zircon (ZrSiO4), point defect N_O, net spin 1 μB at charge 0 and 0 μB at charge -1 by HSE06 (remark: such barriers missed their lab check, and real ones can be far lower) -> classical capture barrier from the configuration-coordinate curves (electron capture at charge 0) 1.73 eV, Marcus capture barrier (electron capture at charge 0) 1.50 eV, Marcus capture barrier (hole capture at charge -1) 0.31 eV
bare Au(111) surface, reaction H2O → OH* + H* (dissociative adsorption), 1.16 nm² cell by RPBE//r2SCAN+rVV10 (remark: r2SCAN+rVV10 missed its lab check on barriers) -> activation barrier (from the adsorbed state) 2.15 eV, transition-state energy (relative to the separated reactants) 2.25 eV, reverse barrier 0.19 eV, overall barrier (largest rise from any state to a later one) 2.25 eV
reaction NiCl* → Ni* + Cl* on Ni/Si-terminated NiSi(010) (axes b < a < c) by RPBE//rev-vdW-DF2 (remark: the saddle has no imaginary mode on a rigid slab; the saddle is mainly another motion than the bond's breaking) -> activation barrier from the adsorbed reactant 0.14 eV
the gas-phase dissociative electron attachment e⁻ + GaBr3(NHMe2) → GaBr3⁻ + HNMe2 by CCSD(T)//ωB97X-D3(BJ) (remark: not checked against measurements) -> thermochemical threshold energy at 0 K -0.36 eV
amorphous InGaZnO_x (In/Ga/Zn molar ratio 2/1/3), In atom (neighbours O at 2.12, 2.17, 2.18 and 2.29 Å; H at 1.82 Å; nearest metal Zn at 2.99 Å; 1.82 Å from the defect) at an O vacancy holding two H (charge 0; as two H on metals; the missing O was bonded to 3 In and 1 Zn; nearest metals In at 2.0 Å, Zn at 2.3 Å, In at 2.5 Å, In at 2.5 Å and Zn at 2.6 Å) by r2SCAN ΔSCF (remark: not checked against measurements; a learned potential made the glass) -> core-level In 3d binding-energy shift (relative to its element's mean in the defect-free film) 0.01 eV
Si(100)-(2×1) surface made up of H–Si–Si–OH dimers with all OH groups on one side of the row, band of the symmetric Mo-O stretch of O bonded to Mo and Si (mixed with the Si-O stretch of O bonded to Mo and Si; one mode per cell) at the reacting site after the step O-H* + O-MoO2Cl* → (O)2MoO2* + HCl (earlier: MoO2Cl2 binds at O-H and loses Cl as HCl), 1.2 nm² cell by r2SCAN+rVV10 (remark: the product may have lower forms) -> harmonic wavenumber 600 cm-1, harmonic wavenumber with D in place of H 600 cm-1
B(CH3)3 + N2H4 → B(CH3)2(NHNH2) + CH4 TS (protolysis, gas phase), singlet path by ωB97X-D3(BJ) -> B-C distance (breaking bond) 1.87 Å, B-C Mayer bond order (breaking bond) 0.68, H-N distance (breaking bond) 1.33 Å, H-N Mayer bond order (breaking bond) 0.36, B-N distance (forming bond) 1.60 Å, B-N Mayer bond order (forming bond) 0.85
hydroxylated α-cristobalite SiO2(101) (single silanols, 4.9 OH/nm²), reaction O-WF4(OH)* + H2O → O-WF3(OH)2* + HF (co-reactant's ligand exchange; following O-H* + WF6 → O-WF5* + HF and then O-WF5* + H2O → O-WF4(OH)* + HF; the grafted W is bonded to one O of the surface), 1.63 nm² cell by transition-state theory on rev-vdW-DF2//r2SCAN+rVV10 (remark: r2SCAN+rVV10 missed its lab check on barriers) -> log10 of the rate constant of crossing the barrier in s⁻¹ (from the adsorbed state, 300 °C) 2.1, log10 of the rate constant of crossing the barrier in s⁻¹ (from the adsorbed state, 400 °C) 3.7
hexagonal lanthanum sesquioxide, point defect Cu_La, charge +1, spin 1/2, about C1 symmetry, nucleus: Cu with 4 O at 1.84 to 1.88 Å and 2 La at 3.21 Å, part of the defect, 3.65 Å from the atom with the most spin by DD-PBE0 on HSE06 geometries (remark: transition-metal guests' couplings missed their lab check; a lower, rearranged state exists) -> isotropic ⁶³Cu hyperfine coupling a -0.90 MHz, axial ⁶³Cu hyperfine coupling b (A∥ = a + 2b) 0.92 MHz
pristine m-HfO2(001), ordered monolayer of the phosphonic acid C11H23O3P (R-PO(OH)2 → RPO3H* + H*, R = undec-10-enyl, H* on a surface anion), 3.79 molecules per nm², 1 per cell by optB88-vdW on rev-vdW-DF2 geometries (remark: this kind of calculation missed its lab check; such changes were mostly too negative; the surface may rebuild to a lower form; includes a rearrangement of the surface) -> change in work function on coating (the step in the vacuum level, with no band bending) -1.28 eV
WC (P-6m2), WC-type structure, in shear on (10-11) along [-12-10], other stresses relaxed by RPBE -> true shear stress (at 1.4% shear strain) 3.52 GPa, true shear stress (at 3.5% shear strain) 8.80 GPa, true shear stress (at 7% shear strain) 17.1 GPa, true shear stress (at 10.5% shear strain) 24.5 GPa, true shear stress (at 14% shear strain) 30.5 GPa, true shear stress (at 17.5% shear strain) 34.0 GPa
Si2H6* dissociation to 2 SiH3* on the Si-terminated (112) surface of tetragonal WSi2 with 8.0 Cl adatoms per nm², 1.24 nm² cell by harmonic transition-state theory on rev-vdW-DF2 (remark: this method missed its lab check on clean surfaces' barriers; the surface itself rearranges; the layer has a lower arrangement that the search missed; may include a further rebuilding of the surface; no saddle, and the path may rise further) -> log10 of the forward rate constant in s⁻¹ (200 °C) -15.8, log10 of the forward rate constant in s⁻¹ (300 °C) -10.5, log10 of the forward rate constant in s⁻¹ (400 °C) -6.8
4H-carborundum (P6_3mc, #186), Mg_Si-Al_Si, 4H polytype, charge -1, spin 1, on the hexagonal site of Si and the quasi-cubic site of Si, about Cs symmetry, nucleus: C with 3 Si at 1.82 to 1.84 Å and 1 Mg at 2.08 Å, 3.4 Å from the atom with the most spin, mean of 2 alike by HSE06 -> isotropic ¹³C hyperfine coupling a 6.91 MHz, axial ¹³C hyperfine coupling b (A∥ = a + 2b) 5.31 MHz, net spin on the atom (in its Voronoi cell) 0.112 electrons, net s spin on the atom (in its PAW sphere) 0.004 electrons, net p spin on the atom (in its PAW sphere) 0.064 electrons
transition state of the gas-phase addition Ta((CH3)3CN)(N(CH3)2)3 + SiH2Cl2 → Ta(SiH2ClNC(CH3)3)(N(CH3)2)3Cl, singlet path, step 1 of 2 by ωB97X-D3(BJ) -> magnitude of the imaginary frequency 54 cm-1, total Hirshfeld charge on the first reactant's atoms 0.06 e
bare Pt(111) surface, reaction AlCl3 → AlCl2* + Cl* (dissociative adsorption), 1.07 nm² cell by r2SCAN+rVV10 (remark: not checked against measurements; its electronic state is in doubt) -> adsorption energy before reaction (negative if bound) -2.12 eV, reaction energy (from the separated reactants to the product) -1.93 eV, reaction energy (from the separated reactants to the product, at the best site found) -2.14 eV
polar orthorhombic (Pca21) HfO2 with N on 3.12% of the anion sites and compensating vacancies on 1.56% of the O sites, (001) film at 0% biaxial strain, Hf32O61N2 cell by r2SCAN+rVV10 -> mean Bader charge of Hf 2.71 e, mean Bader charge of O -1.37 e, mean Bader charge of N -1.74 e
Pr-doped antipolar orthorhombic Pbca ZrO2 with 6.25% Pr on the cation sites and 1.56% charge-compensating O vacancies on the O sites, stress-free, one quasi-random Zr30Pr2O63 cell by HSE06 on r2SCAN+rVV10 geometries (remark: not checked against measurements; 4f levels left out) -> calculated band gap (counting any defect levels) 5.0 eV
a bilayer of SnSSe (S-Sn-Se from the bottom) on ZrSe2 midway between AbC AbC and AbC BcA stacking, sites lettered from the bottom, anions in capitals, strained to a common lattice by rev-vdW-DF2 (remark: not checked against measurements; rough, as the gap is nearly or fully closed; sensitive to the choice of valence shells) -> energy relative to AbC AbC stacking 32.14 meV per unit cell, interlayer spacing between the facing atomic planes 3.065 Å
hydroxyl-covered (0001) face of alpha-Al2O3 bearing 15.3 bridged OH groups per square nanometre, C atom (in a molecule with no bond to the surface; bonded to H, 2 C and Pt; one of 4 alike) of intact adsorbed Pt(MeCp)Me3, coverage 0.73 per nm² by HSE06 ΔSCF on r2SCAN+rVV10 geometries (remark: its lab check passed, but had no case like this) -> core-level C 1s binding energy (from the vacuum level of the adsorbate-free surface, calibrated to one measured line) 289.38 eV
amorphous GaZnO_x (Ga/Zn = 2/1), O atom (neighbours Ga at 1.86 Å (which has 4 O), Zn at 2.01 Å (4 O), Zn at 2.06 Å (4 O), Zn at 2.15 Å (4 O); 2.42 Å from the defect) at an O vacancy (charge +2; the missing O was bonded to 2 Ga and 1 Zn; nearest metals Zn at 1.9 Å, Ga at 2.5 Å, Ga at 2.8 Å, Ga at 2.8 Å and Ga at 3.2 Å), 1 eV broadening, energy scale calibrated to ZnO's measured peak by r2SCAN with a full core hole (remark: not checked against measurements; a learned potential made the glass) -> peak cross-section of the O K-edge absorption (1st of 3 peaks) 1.18 Mb, peak cross-section of the O K-edge absorption (2nd of 3 peaks) 1.17 Mb, peak cross-section of the O K-edge absorption (3rd of 3 peaks) 0.53 Mb
dinickel silicide (Pnma, #62), free-standing (010) nanofilm (thickness 0.74 nm), 4 atomic layers, 300 K, current along [100] by r²SCAN (remark: not checked against measurements) -> ballistic conductance per width 5.86 G₀/nm, ballistic conductance per cross-sectional area 0.614 ×10¹⁵ S/m², ratio to the bulk's ballistic conductance per area 0.903, ratio to the bulk's conductivity (at the same constant relaxation time) 0.514
MoS2 (2H polytype, P63/mmc) containing 5.8×10²⁰ P atoms per cm³ on 1.56% of its S lattice sites, bulk layered crystal, periodic array of neutral dopants, at the undoped r2SCAN+rVV10 lattice, no spin-orbit coupling by TASK on r2SCAN+rVV10 geometries (remark: the same calculation in HSE06 missed its lab check; the band edge that is followed isn't the host's outermost in this method) -> calculated change in the band gap (undoped host with as many holes in jellium) 0.005 eV
antipolar orthorhombic (Pbca) HfO2 with La on 6.25% of the cation sites and V on 6.25% of the cation sites, stress-free, one quasi-random Hf28La2V2O64 cell by r²SCAN (remark: not checked against measurements) -> energy relative to the polar Pca21 phase 9.9 meV per formula unit
ligand exchange Sb(N(CH3)2)3(g) + SiH2Cl2(g) → Sb(N(CH3)2)2Cl(g) + SiH2ClN(CH3)2(g) by PBE0-D3(BJ)//ωB97X-D3(BJ) (remark: not checked against measurements; part of the path wasn't followed, so the barrier may be higher; a lower saddle may exist) -> activation enthalpy at 298 K (from separated reactants, singlet path) 3.5 kJ/mol